HSE06 predicts that ordered Ba₀.₅Sr₀.₅Ag₂ (Immm, orthorhombic) has an electronic DOS in a window of about ±0.2 eV centered on the Fermi energy of 0.337 states/eV per atom.

PBEsol gives Sc₄NSe₃ (Cmmm, orthorhombic) an electronic DOS in a window of about ±0.2 eV centered on the Fermi energy of 0.398 states/eV per atom, a Voigt–Reuss–Hill shear modulus of 67.69 GPa, a Young's modulus (Voigt–Reuss–Hill average) of 167.2 GPa, a Poisson's ratio (Voigt–Reuss–Hill average) of 0.235, a polycrystalline longitudinal elastic wave velocity vl of 6.178 km s⁻¹ and a polycrystalline transverse sound velocity of 3.637 km s⁻¹.

HSE06 predicts that BaSrBi₂S₅ (Cm, monoclinic) has a calculated bandgap of 2.06 eV.

GFN1-xTB (tight binding) predicts that InGa₃AlN₅ (R3m, rhombohedral) has a volume of 13.6 Å³/atom.